Relaxed structures from a DFT study of the reaction SiHCl* → SiCl* + H* (decomposition of an adsorbed fragment; the group's H moves to a surface Ge atom that is two bonds from its site) bridging the two atoms of one dimer (Ge and Ge) on otherwise clean Si(001)-2×1, with its top layer of Ge

They can include metastable forms, forms that only their symmetry keeps from distorting, and reference structures, such as a clean host or a free molecule. Many lattices were held, and may come from another functional. Learned potentials proposed many of the starting structures, and made any amorphous part.

A slab (1 Cl, 16 Ge, 33 H and 97 Si atoms), relaxed in r2SCAN+rVV10 with the first 64 atoms held:
147
Lattice="15.3748 0 0 0 15.3748 0 0 0 25" pbc="T T F"
H 1.922 0.789 6
H 5.766 0.789 6
H 9.609 0.789 6
H 13.453 0.789 6
H 1.922 3.055 6
H 5.766 3.055 6
H 9.609 3.055 6
H 13.453 3.055 6
H 1.922 4.633 6
H 5.766 4.633 6
H 9.609 4.633 6
H 13.453 4.633 6
H 1.922 6.899 6
H 5.766 6.899 6
H 9.609 6.899 6
H 13.453 6.899 6
H 1.922 8.476 6
H 5.766 8.476 6
H 9.609 8.476 6
H 13.453 8.476 6
H 1.922 10.742 6
H 5.766 10.742 6
H 9.609 10.742 6
H 13.453 10.742 6
H 1.922 12.32 6
H 5.766 12.32 6
H 9.609 12.32 6
H 13.453 12.32 6
H 1.922 14.586 6
H 5.766 14.586 6
H 9.609 14.586 6
H 13.453 14.586 6
Si 1.922 1.922 6.968
Si 5.766 1.922 6.968
Si 9.609 1.922 6.968
Si 13.453 1.922 6.968
Si 1.922 5.766 6.968
Si 5.766 5.766 6.968
Si 9.609 5.766 6.968
Si 13.453 5.766 6.968
Si 1.922 9.609 6.968
Si 5.766 9.609 6.968
Si 9.609 9.609 6.968
Si 13.453 9.609 6.968
Si 1.922 13.453 6.968
Si 5.766 13.453 6.968
Si 9.609 13.453 6.968
Si 13.453 13.453 6.968
Si 0 1.922 8.327
Si 3.844 1.922 8.327
Si 7.687 1.922 8.327
Si 11.531 1.922 8.327
Si 0 5.766 8.327
Si 3.844 5.766 8.327
Si 7.687 5.766 8.327
Si 11.531 5.766 8.327
Si 0 9.609 8.327
Si 3.844 9.609 8.327
Si 7.687 9.609 8.327
Si 11.531 9.609 8.327
Si 0 13.453 8.327
Si 3.844 13.453 8.327
Si 7.687 13.453 8.327
Si 11.531 13.453 8.327
Si 3.863 0 9.686
Si 7.641 0 9.686
Si 11.545 0 9.683
Si 15.327 0 9.679
Si 3.887 3.842 9.677
Si 7.669 3.84 9.673
Si 11.581 3.842 9.679
Si 15.357 3.843 9.681
Si 3.861 7.688 9.686
Si 7.652 7.688 9.689
Si 11.546 7.687 9.685
Si 15.32 7.687 9.686
Si 3.89 11.532 9.68
Si 7.668 11.535 9.673
Si 11.581 11.533 9.678
Si 15.356 11.53 9.682
Si 9.624 3.842 10.945
Si 9.624 11.538 10.941
Si 1.902 0.001 10.958
Si 9.588 -0.001 10.969
Si 1.94 3.843 10.957
Si 1.898 7.687 10.959
Si 9.598 7.688 10.98
Si 1.941 11.531 10.957
Si 5.749 0.001 11.124
Si 13.433 -0.001 11.11
Si 5.784 3.836 11.101
Si 13.474 3.842 11.115
Si 5.754 7.692 11.117
Si 13.425 7.686 11.127
Si 5.787 11.54 11.108
Si 13.472 11.528 11.117
Si 1.923 1.923 12.293
Si 9.618 1.93 12.291
Si 9.644 5.748 12.289
Si 1.915 5.764 12.292
Si 1.917 9.61 12.294
Si 9.647 9.632 12.279
Si 9.617 13.446 12.294
Si 1.926 13.453 12.29
Si 5.77 1.929 12.515
Si 13.456 1.917 12.505
Si 5.747 5.755 12.491
Si 13.434 5.754 12.52
Si 5.754 9.623 12.506
Si 13.434 9.614 12.525
Si 5.773 13.451 12.518
Si 13.458 13.455 12.503
Si 7.763 5.772 13.735
Si 7.783 9.624 13.74
Si 0.074 1.79 13.783
Si 7.772 1.807 13.786
Si 3.772 2.057 13.785
Si 11.467 2.055 13.785
Si 3.763 5.639 13.782
Si 11.432 5.637 13.8
Si 0.063 5.889 13.78
Si 0.065 9.477 13.784
Si 3.764 9.746 13.789
Si 11.425 9.744 13.796
Si 3.772 13.328 13.785
Si 11.468 13.333 13.781
Si 0.077 13.578 13.779
Si 7.773 13.591 13.795
Ge 2.909 0.006 14.592
Ge 10.596 0.006 14.586
Ge 0.931 3.842 14.596
Ge 2.904 7.692 14.595
Ge 0.933 11.526 14.592
Ge 8.697 3.802 14.659
Ge 8.71 11.6 14.672
Ge 11.024 7.693 14.93
Ge 8.239 7.693 15.017
Ge 8.214 0.014 15.392
Ge 3.319 3.848 15.398
Ge 11.088 3.835 15.431
Ge 0.517 7.682 15.394
Ge 3.314 11.538 15.401
Ge 11.102 11.551 15.427
Ge 0.527 15.37 15.393
Si 9.702 7.619 16.847
H 9.631 6.355 17.618
Cl 9.599 9.223 18.121

A slab (1 Cl, 16 Ge, 33 H and 97 Si atoms), relaxed in r2SCAN+rVV10 with the first 64 atoms held:
147
Lattice="15.3748 0 0 0 15.3748 0 0 0 25" pbc="T T F"
H 1.922 0.789 6
H 5.766 0.789 6
H 9.609 0.789 6
H 13.453 0.789 6
H 1.922 3.055 6
H 5.766 3.055 6
H 9.609 3.055 6
H 13.453 3.055 6
H 1.922 4.633 6
H 5.766 4.633 6
H 9.609 4.633 6
H 13.453 4.633 6
H 1.922 6.899 6
H 5.766 6.899 6
H 9.609 6.899 6
H 13.453 6.899 6
H 1.922 8.476 6
H 5.766 8.476 6
H 9.609 8.476 6
H 13.453 8.476 6
H 1.922 10.742 6
H 5.766 10.742 6
H 9.609 10.742 6
H 13.453 10.742 6
H 1.922 12.32 6
H 5.766 12.32 6
H 9.609 12.32 6
H 13.453 12.32 6
H 1.922 14.586 6
H 5.766 14.586 6
H 9.609 14.586 6
H 13.453 14.586 6
Si 1.922 1.922 6.968
Si 5.766 1.922 6.968
Si 9.609 1.922 6.968
Si 13.453 1.922 6.968
Si 1.922 5.766 6.968
Si 5.766 5.766 6.968
Si 9.609 5.766 6.968
Si 13.453 5.766 6.968
Si 1.922 9.609 6.968
Si 5.766 9.609 6.968
Si 9.609 9.609 6.968
Si 13.453 9.609 6.968
Si 1.922 13.453 6.968
Si 5.766 13.453 6.968
Si 9.609 13.453 6.968
Si 13.453 13.453 6.968
Si 0 1.922 8.327
Si 3.844 1.922 8.327
Si 7.687 1.922 8.327
Si 11.531 1.922 8.327
Si 0 5.766 8.327
Si 3.844 5.766 8.327
Si 7.687 5.766 8.327
Si 11.531 5.766 8.327
Si 0 9.609 8.327
Si 3.844 9.609 8.327
Si 7.687 9.609 8.327
Si 11.531 9.609 8.327
Si 0 13.453 8.327
Si 3.844 13.453 8.327
Si 7.687 13.453 8.327
Si 11.531 13.453 8.327
Si 3.861 0.001 9.686
Si 7.638 0.001 9.685
Si 15.324 0.003 9.683
Si 3.892 3.841 9.677
Si 7.676 3.842 9.685
Si 11.578 3.844 9.685
Si 15.364 3.841 9.679
Si 3.861 7.688 9.681
Si 7.649 7.689 9.684
Si 11.55 7.69 9.678
Si 15.327 7.689 9.68
Si 3.886 11.535 9.675
Si 7.673 11.524 9.686
Si 11.571 11.526 9.692
Si 15.36 11.534 9.677
Si 11.544 15.373 9.682
Si 1.899 0.003 10.96
Si 9.589 0.005 10.961
Si 1.946 3.842 10.958
Si 9.631 3.82 10.971
Si 1.903 7.687 10.957
Si 9.602 7.671 10.964
Si 1.94 11.536 10.956
Si 9.622 11.514 10.989
Si 5.745 0.011 11.123
Si 13.428 0.015 11.113
Si 5.782 3.828 11.106
Si 13.48 3.838 11.105
Si 5.75 7.685 11.109
Si 13.433 7.691 11.111
Si 13.478 11.548 11.107
Si 5.778 11.551 11.102
Si 1.922 1.923 12.299
Si 9.587 1.908 12.316
Si 1.921 5.766 12.291
Si 9.617 5.759 12.285
Si 1.92 9.612 12.285
Si 9.628 9.559 12.335
Si 1.921 13.455 12.293
Si 9.598 13.45 12.294
Si 5.788 1.924 12.532
Si 13.439 1.93 12.519
Si 5.749 5.755 12.485
Si 13.457 5.759 12.487
Si 5.724 9.627 12.477
Si 13.473 9.628 12.491
Si 5.765 13.46 12.514
Si 13.458 13.47 12.503
Si 11.459 5.627 13.741
Si 7.76 5.681 13.712
Si 0.067 1.797 13.783
Si 7.788 1.862 13.805
Si 3.777 2.057 13.784
Si 11.447 2.09 13.805
Si 3.769 5.632 13.783
Si 0.069 5.891 13.774
Si 0.08 9.488 13.779
Si 7.712 9.633 13.751
Si 3.756 9.748 13.786
Si 11.496 9.77 13.786
Si 3.767 13.333 13.785
Si 11.454 13.405 13.759
Si 0.073 13.59 13.786
Si 7.754 13.627 13.8
Ge 2.906 0.011 14.595
Ge 10.562 0.058 14.597
Ge 0.933 3.844 14.594
Ge 2.906 7.686 14.587
Ge 0.938 11.54 14.594
Ge 8.674 11.619 14.624
Ge 11.037 7.681 14.812
Ge 8.254 7.647 14.934
Ge 8.408 3.812 15.028
Ge 11.056 11.591 15.344
Ge 0.522 0.007 15.401
Ge 8.189 0.044 15.398
Ge 3.318 3.844 15.403
Ge 10.945 3.893 15.368
Ge 0.52 7.686 15.389
Ge 3.321 11.542 15.405
H 7.712 3.879 16.402
Si 9.7 7.587 16.8
Cl 9.673 9.492 17.666

A slab (1 Cl, 16 Ge, 33 H and 97 Si atoms), relaxed in r2SCAN+rVV10 with the first 64 atoms held:
147
Lattice="15.3748 0 0 0 15.3748 0 0 0 25" pbc="T T F"
H 1.922 0.789 6
H 5.766 0.789 6
H 9.609 0.789 6
H 13.453 0.789 6
H 1.922 3.055 6
H 5.766 3.055 6
H 9.609 3.055 6
H 13.453 3.055 6
H 1.922 4.633 6
H 5.766 4.633 6
H 9.609 4.633 6
H 13.453 4.633 6
H 1.922 6.899 6
H 5.766 6.899 6
H 9.609 6.899 6
H 13.453 6.899 6
H 1.922 8.476 6
H 5.766 8.476 6
H 9.609 8.476 6
H 13.453 8.476 6
H 1.922 10.742 6
H 5.766 10.742 6
H 9.609 10.742 6
H 13.453 10.742 6
H 1.922 12.32 6
H 5.766 12.32 6
H 9.609 12.32 6
H 13.453 12.32 6
H 1.922 14.586 6
H 5.766 14.586 6
H 9.609 14.586 6
H 13.453 14.586 6
Si 1.922 1.922 6.968
Si 5.766 1.922 6.968
Si 9.609 1.922 6.968
Si 13.453 1.922 6.968
Si 1.922 5.766 6.968
Si 5.766 5.766 6.968
Si 9.609 5.766 6.968
Si 13.453 5.766 6.968
Si 1.922 9.609 6.968
Si 5.766 9.609 6.968
Si 9.609 9.609 6.968
Si 13.453 9.609 6.968
Si 1.922 13.453 6.968
Si 5.766 13.453 6.968
Si 9.609 13.453 6.968
Si 13.453 13.453 6.968
Si 0 1.922 8.327
Si 3.844 1.922 8.327
Si 7.687 1.922 8.327
Si 11.531 1.922 8.327
Si 0 5.766 8.327
Si 3.844 5.766 8.327
Si 7.687 5.766 8.327
Si 11.531 5.766 8.327
Si 0 9.609 8.327
Si 3.844 9.609 8.327
Si 7.687 9.609 8.327
Si 11.531 9.609 8.327
Si 0 13.453 8.327
Si 3.844 13.453 8.327
Si 7.687 13.453 8.327
Si 11.531 13.453 8.327
Si 3.867 0 9.686
Si 7.642 0 9.686
Si 15.334 -0.001 9.676
Si 3.886 3.84 9.677
Si 7.664 3.842 9.677
Si 11.568 3.844 9.684
Si 15.355 3.844 9.682
Si 3.861 7.689 9.683
Si 7.653 7.689 9.689
Si 11.547 7.69 9.681
Si 15.325 7.689 9.682
Si 3.887 11.533 9.677
Si 7.676 11.531 9.683
Si 11.575 11.529 9.686
Si 15.354 11.531 9.684
Si 11.546 15.373 9.679
Si 1.905 0 10.958
Si 9.592 -0.001 10.965
Si 1.939 3.844 10.958
Si 9.615 3.844 10.96
Si 1.9 7.689 10.958
Si 9.602 7.689 10.978
Si 1.94 11.532 10.957
Si 9.628 11.519 10.973
Si 5.751 0.002 11.127
Si 5.777 3.828 11.105
Si 13.466 3.847 11.112
Si 5.751 7.69 11.112
Si 13.431 7.696 11.115
Si 5.782 11.544 11.101
Si 13.47 11.53 11.121
Si 13.439 15.371 11.098
Si 1.925 1.922 12.292
Si 9.578 1.927 12.288
Si 1.918 5.766 12.291
Si 9.614 5.763 12.292
Si 1.916 9.611 12.292
Si 9.638 9.597 12.326
Si 9.607 13.448 12.301
Si 1.924 13.453 12.291
Si 5.779 1.921 12.527
Si 13.471 1.913 12.488
Si 5.741 5.754 12.482
Si 13.455 5.769 12.504
Si 5.738 9.627 12.489
Si 13.438 9.613 12.525
Si 5.77 13.449 12.518
Si 13.457 13.462 12.502
Si 11.461 1.949 13.73
Si 7.746 5.728 13.719
Si 0.077 1.79 13.782
Si 7.78 1.832 13.802
Si 3.772 2.054 13.783
Si 3.765 5.635 13.782
Si 11.447 5.757 13.757
Si 0.071 5.895 13.783
Si 0.068 9.482 13.782
Si 7.736 9.615 13.752
Si 3.76 9.746 13.786
Si 11.448 9.72 13.826
Si 3.77 13.326 13.785
Si 11.468 13.329 13.781
Si 0.075 13.581 13.781
Si 7.766 13.571 13.803
Ge 2.907 0.004 14.593
Ge 0.934 3.844 14.592
Ge 2.908 7.689 14.591
Ge 0.934 11.53 14.595
Ge 10.535 15.332 14.609
Ge 8.693 11.572 14.672
Ge 8.34 3.819 15.011
Ge 10.838 3.843 15.032
Ge 8.214 7.656 14.994
Ge 10.945 7.71 15.012
Ge 8.161 0.008 15.392
Ge 3.317 3.844 15.4
Ge 0.524 7.689 15.395
Ge 3.318 11.536 15.405
Ge 11.089 11.548 15.416
Ge 0.523 15.373 15.396
H 11.419 3.815 16.452
Si 9.553 7.492 16.975
Cl 9.441 9.445 17.764

A slab (1 Cl, 16 Ge, 35 H and 97 Si atoms), relaxed in r2SCAN+rVV10 with the first 64 atoms held:
149
Lattice="15.3748 0 0 0 15.3748 0 0 0 25" pbc="T T F"
H 1.922 0.789 6
H 5.766 0.789 6
H 9.609 0.789 6
H 13.453 0.789 6
H 1.922 3.055 6
H 5.766 3.055 6
H 9.609 3.055 6
H 13.453 3.055 6
H 1.922 4.633 6
H 5.766 4.633 6
H 9.609 4.633 6
H 13.453 4.633 6
H 1.922 6.899 6
H 5.766 6.899 6
H 9.609 6.899 6
H 13.453 6.899 6
H 1.922 8.476 6
H 5.766 8.476 6
H 9.609 8.476 6
H 13.453 8.476 6
H 1.922 10.742 6
H 5.766 10.742 6
H 9.609 10.742 6
H 13.453 10.742 6
H 1.922 12.32 6
H 5.766 12.32 6
H 9.609 12.32 6
H 13.453 12.32 6
H 1.922 14.586 6
H 5.766 14.586 6
H 9.609 14.586 6
H 13.453 14.586 6
Si 1.922 1.922 6.968
Si 5.766 1.922 6.968
Si 9.609 1.922 6.968
Si 13.453 1.922 6.968
Si 1.922 5.766 6.968
Si 5.766 5.766 6.968
Si 9.609 5.766 6.968
Si 13.453 5.766 6.968
Si 1.922 9.609 6.968
Si 5.766 9.609 6.968
Si 9.609 9.609 6.968
Si 13.453 9.609 6.968
Si 1.922 13.453 6.968
Si 5.766 13.453 6.968
Si 9.609 13.453 6.968
Si 13.453 13.453 6.968
Si 0 1.922 8.327
Si 3.844 1.922 8.327
Si 7.687 1.922 8.327
Si 11.531 1.922 8.327
Si 0 5.766 8.327
Si 3.844 5.766 8.327
Si 7.687 5.766 8.327
Si 11.531 5.766 8.327
Si 0 9.609 8.327
Si 3.844 9.609 8.327
Si 7.687 9.609 8.327
Si 11.531 9.609 8.327
Si 0 13.453 8.327
Si 3.844 13.453 8.327
Si 7.687 13.453 8.327
Si 11.531 13.453 8.327
Si 3.866 0 9.686
Si 7.643 -0.001 9.685
Si 15.331 -0.001 9.679
Si 3.892 3.842 9.68
Si 7.665 3.841 9.673
Si 11.576 3.842 9.677
Si 15.359 3.844 9.683
Si 3.864 7.687 9.688
Si 7.652 7.688 9.69
Si 11.546 7.689 9.684
Si 15.323 7.689 9.686
Si 3.889 11.531 9.68
Si 7.669 11.535 9.673
Si 11.578 11.533 9.68
Si 15.354 11.53 9.684
Si 11.546 15.372 9.679
Si 9.621 3.845 10.941
Si 9.622 11.534 10.946
Si 1.905 -0.001 10.959
Si 9.595 -0.001 10.963
Si 1.943 3.844 10.96
Si 1.901 7.688 10.961
Si 9.6 7.69 10.979
Si 1.94 11.529 10.958
Si 5.751 0 11.125
Si 5.786 3.832 11.111
Si 13.468 3.846 11.111
Si 5.756 7.684 11.122
Si 13.426 7.695 11.123
Si 5.787 11.535 11.106
Si 13.468 11.527 11.12
Si 13.434 15.368 11.105
Si 1.926 1.921 12.293
Si 9.577 1.927 12.27
Si 1.923 5.766 12.296
Si 9.611 5.756 12.278
Si 1.918 9.609 12.296
Si 9.639 9.63 12.288
Si 9.612 13.447 12.296
Si 1.924 13.451 12.291
Si 5.783 1.919 12.524
Si 13.468 1.916 12.492
Si 5.764 5.753 12.506
Si 13.452 5.763 12.511
Si 5.753 9.619 12.504
Si 13.43 9.616 12.531
Si 5.769 13.445 12.515
Si 13.455 13.454 12.507
Si 11.449 1.948 13.725
Si 7.788 5.725 13.742
Si 0.077 1.789 13.785
Si 7.794 1.829 13.787
Si 3.777 2.052 13.783
Si 3.772 5.636 13.786
Si 11.428 5.738 13.752
Si 0.072 5.894 13.786
Si 0.064 9.478 13.786
Si 7.772 9.609 13.751
Si 3.765 9.742 13.79
Si 11.419 9.744 13.804
Si 3.77 13.323 13.785
Si 11.465 13.309 13.79
Si 0.076 13.578 13.782
Si 7.767 13.573 13.795
Ge 2.912 0.002 14.593
Ge 0.936 3.842 14.594
Ge 2.909 7.687 14.598
Ge 0.934 11.526 14.596
Ge 10.532 15.321 14.6
Ge 8.7 11.582 14.671
Ge 8.327 3.796 15.024
Ge 10.818 3.831 15.045
Ge 8.223 7.672 15.012
Ge 11.004 7.721 14.971
Ge 8.163 0.01 15.385
Ge 3.319 3.842 15.398
Ge 0.522 7.687 15.4
Ge 3.317 11.535 15.404
Ge 11.091 11.538 15.439
Ge 0.529 15.369 15.397
H 7.782 3.829 16.463
H 11.412 3.804 16.463
Si 9.651 7.582 16.862
H 9.627 6.285 17.581
Cl 9.587 9.126 18.207

A slab (1 Cl, 16 Ge, 33 H and 97 Si atoms), relaxed in r2SCAN+rVV10 with the first 64 atoms held:
147
Lattice="15.3748 0 0 0 15.3748 0 0 0 25" pbc="T T F"
H 1.922 0.789 6
H 5.766 0.789 6
H 9.609 0.789 6
H 13.453 0.789 6
H 1.922 3.055 6
H 5.766 3.055 6
H 9.609 3.055 6
H 13.453 3.055 6
H 1.922 4.633 6
H 5.766 4.633 6
H 9.609 4.633 6
H 13.453 4.633 6
H 1.922 6.899 6
H 5.766 6.899 6
H 9.609 6.899 6
H 13.453 6.899 6
H 1.922 8.476 6
H 5.766 8.476 6
H 9.609 8.476 6
H 13.453 8.476 6
H 1.922 10.742 6
H 5.766 10.742 6
H 9.609 10.742 6
H 13.453 10.742 6
H 1.922 12.32 6
H 5.766 12.32 6
H 9.609 12.32 6
H 13.453 12.32 6
H 1.922 14.586 6
H 5.766 14.586 6
H 9.609 14.586 6
H 13.453 14.586 6
Si 1.922 1.922 6.968
Si 5.766 1.922 6.968
Si 9.609 1.922 6.968
Si 13.453 1.922 6.968
Si 1.922 5.766 6.968
Si 5.766 5.766 6.968
Si 9.609 5.766 6.968
Si 13.453 5.766 6.968
Si 1.922 9.609 6.968
Si 5.766 9.609 6.968
Si 9.609 9.609 6.968
Si 13.453 9.609 6.968
Si 1.922 13.453 6.968
Si 5.766 13.453 6.968
Si 9.609 13.453 6.968
Si 13.453 13.453 6.968
Si 0 1.922 8.327
Si 3.844 1.922 8.327
Si 7.687 1.922 8.327
Si 11.531 1.922 8.327
Si 0 5.766 8.327
Si 3.844 5.766 8.327
Si 7.687 5.766 8.327
Si 11.531 5.766 8.327
Si 0 9.609 8.327
Si 3.844 9.609 8.327
Si 7.687 9.609 8.327
Si 11.531 9.609 8.327
Si 0 13.453 8.327
Si 3.844 13.453 8.327
Si 7.687 13.453 8.327
Si 11.531 13.453 8.327
Si 3.863 -0.001 9.684
Si 7.639 0 9.683
Si 15.331 0.001 9.678
Si 3.89 3.841 9.678
Si 7.67 3.843 9.678
Si 11.575 3.843 9.68
Si 15.359 3.843 9.681
Si 3.864 7.689 9.684
Si 7.653 7.688 9.69
Si 11.547 7.689 9.683
Si 15.327 7.689 9.682
Si 3.889 11.532 9.678
Si 7.672 11.529 9.681
Si 11.574 11.529 9.686
Si 15.357 11.532 9.682
Si 11.545 15.373 9.679
Si 1.903 0 10.958
Si 1.942 3.844 10.958
Si 9.625 3.836 10.957
Si 1.903 7.689 10.958
Si 9.603 7.684 10.981
Si 1.942 11.532 10.958
Si 9.622 11.517 10.969
Si 9.591 15.372 10.959
Si 13.435 0.001 11.102
Si 5.782 3.83 11.107
Si 13.471 3.845 11.108
Si 5.753 7.689 11.117
Si 13.432 7.698 11.115
Si 5.784 11.539 11.107
Si 13.473 11.535 11.115
Si 5.746 15.373 11.121
Si 1.924 1.922 12.292
Si 9.571 1.919 12.286
Si 1.922 5.766 12.291
Si 9.608 5.753 12.292
Si 1.921 9.611 12.292
Si 9.638 9.595 12.326
Si 9.603 13.446 12.291
Si 1.924 13.454 12.292
Si 5.775 1.915 12.517
Si 13.467 1.921 12.495
Si 5.751 5.756 12.491
Si 13.464 5.766 12.496
Si 5.748 9.623 12.5
Si 13.446 9.62 12.517
Si 5.77 13.448 12.516
Si 13.459 13.463 12.501
Si 11.458 1.968 13.742
Si 7.76 5.733 13.731
Si 11.459 5.76 13.748
Si 0.077 1.791 13.785
Si 7.775 1.819 13.785
Si 3.774 2.052 13.78
Si 3.768 5.637 13.782
Si 0.075 5.895 13.782
Si 0.071 9.484 13.78
Si 7.747 9.601 13.77
Si 3.763 9.745 13.789
Si 11.459 9.74 13.811
Si 3.77 13.326 13.785
Si 11.462 13.34 13.767
Si 0.075 13.583 13.782
Si 7.766 13.574 13.799
Ge 2.909 0.004 14.594
Ge 0.935 3.844 14.593
Ge 2.905 7.689 14.593
Ge 0.936 11.532 14.594
Ge 10.534 15.344 14.599
Ge 8.698 11.576 14.666
Ge 8.288 3.798 15.001
Ge 10.797 3.86 15.037
Ge 8.259 7.652 15.026
Ge 10.978 7.72 14.977
Ge 8.161 0.01 15.389
Ge 3.32 3.844 15.395
Ge 0.52 7.69 15.394
Ge 3.318 11.537 15.405
Ge 11.093 11.562 15.403
Ge 0.525 15.373 15.399
H 7.755 3.83 16.441
Si 9.637 7.522 16.983
Cl 9.53 9.477 17.763
